SnInCu2Ni2 (I4mm) | DFT-HSE06 | volume: 14.8 Å3/atom
HfZrRe4 (F-43m) | DFT-PBEsol | formation enthalpy: -0.32 eV/atom
AlRh2Nb (P4/mmm) | PET-MAD-S 1.6 (machine-learned potential) (remark: without LO-TO splitting) | maximum zone-center phonon frequency (no LO-TO splitting): 339 1/cm
AuAgIr2Y4C2 (I4/mmm) | vdW-DF-cx (remark: doubtful: it includes the strain energy of another functional's geometry) | energy of mixing ΔE_mix (reference states: Y2IrAuC and Y2IrAgC, both in space group P4/mmm): -0.649 meV per atom
Ga4Ca2Sr (Immm), +2.4% (001) biaxial strain | DFT-HSE06 | volume: 27.7 Å3/atom
Ga2NiRh3 (P-3m1) | PBEsol+DMFT | largest local d moment surviving at long times in the paramagnet: 0.575 μB | max. d-shell μ_inst: 1.190 μB | ratio of the quasiparticle effective mass to the band mass: 1.819
SnCo2Mn (Fm-3m), +3.38% shear, axes [110] and [001] | DFT-PBEsol | DOS near EF (about ±0.2 eV): 0.331 states/eV per atom | ⟨vF⟩: 5.284 10⁵ m/s | spin polarization ratio near the Fermi energy: 82.19 % | maximum local spin moment: 3.132 μB | strain-induced change in total energy: 5.586 meV per atom | shear stress τ: 4.128 GPa [measured: unstrained SnCo2Mn (L2_1, Fm-3m): ordered moment 3.6 μB (for Mn)]
KAg2BiCl6 (R-3) | DFT-PBEsol | ε(0): 10.1
MgCd4Se3S2 (C2) | PET-OMAD-S+D3(BJ) (machine-learned potential) | shear sound speed (polycrystalline): 1.657 km/s | elastic Debye temperature θD: 189.6 K
orthorhombic BaSi2 (Pnma), -1.6% (010) biaxial strain | DFT-r2SCAN (remark: doubtful) | ε(0): 17.4
GaAuCoTi (I-4m2), at 4 gigapascals | DFT (LDA) | net magnetization: 0.23 μB/atom
PbSiCSn (R3m) | TM | formation enthalpy: 0.59 eV/atom
HgNa2GeSSe3 (Cm) | DFT-PBEsol (remark: doubtful) | mean electronic dielectric constant ε∞: 7.036 | direction-averaged n(0): 2.652
NiAs-type MgSe, +1.5% (0001) biaxial strain | HSE12 | calculated Eg^dir: 3.562 eV | strain-induced change in total energy: 4.313 meV per atom | average in-plane stress (tensile positive): 2.279 GPa [measured: unstrained MgSe (zinc blende, F-43m): band gap 4.05 eV (300 K)]
ordered ZnSe0.75Te0.25 (R3m) | DFT (LDA) | elastic Debye temperature θD: 268.4 K
ReVAs (P4/nmm) | WC | DOS near EF (about ±0.4 eV): 0.710 states/eV per atom
NiTa3 (Pm-3n) | DFT-PBEsol | DOS near EF (about ±0.2 eV): 0.987 states/eV per atom
Al3Cr (I4/mmm) | HISS (remark: not the ground state) | net magnetization: 0.72 μB/atom
Ni3Sr2P4 (P-4m2), same cell size and shape as Ca2Ni3P4 | DFT (LDA) | DOS near EF (about ±0.2 eV): 0.430 states/eV per atom
TiRh5 (Cmmm) | BEEF-vdW | calculated band gap: 0.00 eV
MgLi2Sr2O2Se2 (I4/mmm) | MACE-MPA-0+D3(BJ) (machine-learned potential) | compression modulus: 66 GPa
SnGaKS4 (I-4), -0.75% (001) biaxial strain | PET-MAD-S 1.6 (machine-learned potential) | strain-induced change in total energy: 0.431 meV per atom | average in-plane stress (tensile positive): -0.325 GPa
CsKAgSb (Ama2) | DFT-PBEsol | calculated band gap: 1.27 eV
W2VZrN2 (Amm2) | DFT-PBEsol | volume: 12.5 Å3/atom
ScCoAl2 (P4/mmm) | DFT-PBEsol | DOS near EF (about ±0.4 eV): 0.737 states/eV per atom | maximum phonon frequency at Γ (simulation cell): 440.8 1/cm
PdZr2N (R3m) | PET-OMAD-S (machine-learned potential) | compression modulus: 160 GPa
RuZn2Ge (P63/mmc) | SevenNet-l3i5 (machine-learned potential) (remark: doubtful: it relaxed to a cell whose proportions differ from the given one's by over 8%) | compression modulus: 136 GPa
Mg2C3 (C2/m) | CAM-B3LYP | calculated Eg^dir: 5.827 eV
BiNa2KO4 (I-42m) | DFT-PBEsol | calculated Eg^dir: 1.577 eV
ZrAgPO5 (C2/c) | SevenNet-l3i5 (machine-learned potential) | Hill-averaged shear modulus GH: 37.45 GPa | VRH Young's modulus: 98.52 GPa | Poisson's ratio (Voigt–Reuss–Hill average): 0.315 | longitudinal acoustic velocity (polycrystalline average): 5.466 km/s | shear sound speed (polycrystalline): 2.839 km/s | elastic Debye temperature θD: 393.9 K
cubic antiperovskite SnSr3O | DFT (LDA) | formation enthalpy: -1.73 eV/atom
Ga2FeSe4 (I-42m) | DFT-PBEsol | DOS near EF (about ±0.4 eV): 0.361 states/eV per atom | maximum phonon frequency at Γ (simulation cell): 270.6 1/cm | maximum local spin moment: 3.079 μB